Simulation summary

nickel monoaluminide [Pm-3m], S bound to the Ni vacancy, S next to 8 Al and 6 Ni by RPBE on rescaled r²SCAN geometries (remark: not checked against measurements) → binding energy of interstitial S to the vacancy (positive if they attract, without zero-point energy) 2.39 eV, binding energy of interstitial S to the vacancy (positive if they attract, with zero-point energy from r2SCAN) 2.43 eV
CuAl2 [I4/mcm], S trapped at a vacancy of Cu, S next to 5 Al and 1 Cu, one Al atom moved from its own site to a site of Cu by r²SCAN+rVV10 on rescaled r²SCAN geometries (remark: not checked against measurements) → binding energy of interstitial S to the vacancy (positive if they attract, without zero-point energy) 0.56 eV, binding energy of interstitial S to the vacancy (positive if they attract, with zero-point energy from r2SCAN) 0.58 eV
titanium aluminide [P4/mmm], S bound to the Ti vacancy, S next to 4 Ti and 8 Al by r²SCAN (remark: not checked against measurements; run without spin, though r2SCAN would give the crystal moments) → binding energy of interstitial S to the vacancy (positive if they attract, without zero-point energy) 2.20 eV, binding energy of interstitial S to the vacancy (positive if they attract, with zero-point energy) 2.24 eV
molybdenum [Im-3m], S at a vacancy trap site, S next to 13 Mo by PBEsol on rescaled r²SCAN geometries (remark: not checked against measurements) → binding energy of interstitial S to the vacancy (positive if they attract, without zero-point energy) 5.84 eV, binding energy of interstitial S to the vacancy (positive if they attract, with zero-point energy from r2SCAN) 5.89 eV